DFT results

compound  space group  case  theory  result
In₈Te₃Se₃S₂  P3m1, No. 156  -2.4% [1-100] uniaxial strain  PET-OMat-S+D3(BJ) (machine-learned potential)  energy difference ΔE with respect to the unstrained lattice 2.682 meV atom⁻¹; uniaxial tensile stress (negative in compression) -1.168 GPa
TiRuTe  F-43m  +4.5% biaxial strain in the (111) plane  PBE  hole effective mass (harmonic mean over directions) 0.726 m0; energy difference ΔE with respect to the unstrained lattice 46.65 meV atom⁻¹; average in-plane stress (tensile positive) 8.089 GPa